Crystal  Symmetry  System  Method  Remark  Result
orthorhombic InCuO  Cmme, no. 67  at a pressure of 6 GPa  GGA-PBE  doubtful  density of states within about 0.2 eV of the Fermi level 0.142 states/eV per atom
tetragonal NiCuAl4  P4/mmm, no. 123  at the lattice parameters of PtCuAl4  WC  -  density of states within about 0.2 eV of the Fermi level 0.362 states/eV per atom
Ba2ZrSnO6  P4/mmm  +1.2% biaxial strain in the (110) plane  GGA-PBEsol  -  volume 14.6 Å³ per atom
GaSc4Al2N7  I4mm  +1.5% biaxial strain in the (110) plane  GGA-PBE  -  lattice constant a 3.137 Å; lattice constant c 30.63 Å; density 4.425 g/cm³; mean distance to the nearest neighbour 2.099 Å; shortest distance from N to its first shell of neighbours 1.986 Å; longest distance from N to its first shell of neighbours 2.413 Å
moly disulfide (MoS2)  -  sheet, strained +1.6% along both in-plane axes  GGA-PBEsol  -  energy relative to the unstrained cell 7.254 meV/atom; mean in-plane stress, positive in tension 2.628 N/m
cubic Sr2ZnMoO6  Fm-3m, no. 225  uniaxial strain ε = -2% along [001]  HSE03  -  calculated smallest direct gap 3.449 eV
orthorhombic W5MoN6  Pmm2, no. 25  under +1.5% shear between [010] and [001]  PET-OMAD-S (machine-learned potential)  -  energy relative to the unstrained cell 0.746 meV/atom; shear stress 1.388 GPa
tetragonal zircon BiVO4  I41/amd  -  GGA-PBE  -  calculated band gap 2.57 eV
MoPt  P-6m2  -1% biaxial strain in the (0001) plane  PET-OMat-S (machine-learned potential)  -  lowest optical phonon at the zone centre (negative if imaginary) 141.0 cm⁻¹
rhombohedral SrSbFeMnO6  R3, no. 146  -  GGA-PBE  -  largest spin moment on one atom 3.803 μB
hexagonal Nb3AlC2  P6_3/mmc, no. 194  -  GGA-PBE  -  volume 13.6 Å³ per atom
monoclinic MgCd3Zn3O7  Cm, no. 8  uniaxial strain ε = +1.6% along [001]  PBE0@PBE  -  calculated smallest direct gap 2.406 eV
orthorhombic SrAl2HfO6  Imm2, no. 44  (001) plane strained biaxially by -1.6%  GGA-PBE  -  energy relative to the unstrained cell 5.639 meV/atom; mean in-plane stress, positive in tension -5.178 GPa
W2Mo2S5Se3  P3m1  -  vdW-DF-cx  doubtful: it includes the strain energy of another functional's geometry  formation energy -0.86 eV per atom
VSn3S8  P2/m  -2.4% uniaxial strain along [010], other dimensions held  r²SCAN  -  density of states within about 0.4 eV of the Fermi level 0.255 states/eV per atom; spin polarisation near the Fermi level 65.73 %; largest spin moment on one atom 1.123 μB
trigonal Sn2GeSe6  P-31m, no. 162  -  PBEsol+D3  -  mean electron effective mass 0.30 electron masses
SrCaF4  R-3m  -  PET-OMAD-S (machine-learned potential)  without LO-TO splitting  highest zone-center phonon frequency 321 cm⁻¹
tetragonal Mn6RuPdN2  P4/mmm, no. 123  (001) plane strained biaxially by +0.75%  GGA-PBE  doubtful  density of states within about 0.2 eV of the Fermi level 0.746 states/eV per atom; spin polarisation near the Fermi level 14.89 %; largest spin moment on one atom 2.883 μB; energy relative to the unstrained cell 1.297 meV/atom; mean in-plane stress, positive in tension 2.258 GPa
InAl3O6  R32  R3 order with 38% unlike pairs  MACE-MPA-0 (machine-learned potential)  -  volume 9.8 Å³ per atom
tetragonal CrTiN2  P4/mmm, no. 123  uniaxial strain ε = -3% along [001]  GGA-PBE  -  net magnetic moment 0.61 μB per atom
B2 cobalt monoaluminide  Pm-3m, no. 221  -  LDA  doubtful  density of states within about 0.4 eV of the Fermi level 0.476 states/eV per atom
tetragonal La3FeAl2O9  P4/mmm, no. 123  (110) plane strained biaxially by +1%  GGA-PBEsol  -  strain normal to the (110) plane -0.621 %
rhombohedral lanthanum scandium oxide (LaScO3)  R3c, no. 161  -  GGA-PBEsol  -  hole mass (harmonic mean over directions) 1.066 m_e
HfTiW2Si4  Pm  -  r²SCAN  doubtful: it includes the strain energy of another functional's geometry  formation energy -0.38 eV per atom